Calculated properties

We ran a mean-field microkinetic model on r2SCAN+rVV10//rev-vdW-DF2 (worse than guessing on published processes) on thermal atomic layer deposition of Rh on Rh(111) using [RhCl(CO)2]2 and SiH4 (doses: 10 Pa for 2 s then 100 Pa for 10 s, with 5 s purges) (remark: this model missed its lab check; the model has no sink for the precursor's carbon, so any that stays limits growth; some by-products' volatility is assumed; the slab's lower magnetic state isn't used; unlimited, CVD-like growth from an endless supply of gas) and found that its net Rh atom uptake per ALD cycle at 400 °C is 69 atoms/nm².